Computed values

Cu3HgMnSbO6 (space group C2), start: r²SCAN+U / G₀W₀@r2SCAN+U / CBM exchange splitting (G0W0, r²SCAN+U starting point) 0.00 eV / quasiparticle spin splitting of the VB edge in r²SCAN+U-based G_0W_0 0.00 eV